Calculated properties

When the reaction Rh(MeCp)(chd)* → Rh(cyclo[C(CH2)CHCHCHCH])(chd)* + H* on Rh(100) (chd: 1,3-cyclohexadiene) is calculated with harmonic transition-state theory on optB88-vdW//rev-vdW-DF2 (remark: the same calculation in rev-vdW-DF2 missed its lab check on barriers), the log10 of the reaction probability per collision from the gas (300 °C) is 0.0.
We ran harmonic transition-state theory on optB88-vdW//rev-vdW-DF2 on splitting of Mo(CO)6* into Mo(CO)5* and CO* on the (321) face of molybdenum with preadsorbed oxygen at 10.8 × 10¹⁴ cm⁻² (1.67 nm² surface supercell) (remark: the same calculation in rev-vdW-DF2 missed its lab check on clean surfaces' barriers; the layer rearranges into a higher form than its reference, and a lower one may exist; any barrier to entering the layer is left out; may be too fast, as any rise to the separated fragments isn't counted) and found that its log10 of the reaction probability per collision from the gas (300 °C, if the layer doesn't block it) is -7.2.
When the reaction AlH3(N(CH3)3)* → AlH3* + N(CH3)3* on Al-terminated θ-CuAl2(001) precovered with 3.3 (Cp) per nm² (1.83 nm² surface supercell) is calculated with harmonic transition-state theory on r²SCAN+rVV10//rev-vdW-DF2 (remark: the same calculation in rev-vdW-DF2 missed its lab check on clean surfaces' barriers; the barrier may be far too high, as the path may not begin at the reactant's lowest pose; the saddle has no imaginary mode on a rigid slab; the surface itself rearranges; the layer rearranges into a higher form than its reference, and a lower one may exist; the search may have missed a lower arrangement of the layer; any barrier to entering the layer is left out; may be too fast, as any rise to the separated fragments isn't counted), the log10 of the reaction probability per collision from the gas (300 °C, if the layer doesn't block it) is -3.3.
We ran harmonic transition-state theory on r²SCAN+rVV10//rev-vdW-DF2 on the elementary step SiHCl3* → SiHCl2* + Cl* on CoSi2(111) (Si termination) with acac pre-adsorbed at 3.4 per nm² (1.49 nm² cell, acac: acetylacetonate) (remark: the same calculation in rev-vdW-DF2 missed its lab check on clean surfaces' barriers; the layer has a lower arrangement that the search missed; the barrier may be too high, as the path starts above the reactants' lowest state; counts from the reactant's rearranged layer; the top may be too high, as its layer is in a higher form than the reactant's; the barrier may be too low, as DFT didn't follow the whole path) and found that its log10 of the reaction probability per collision from the gas (300 °C, if the layer doesn't block it) is -19.1.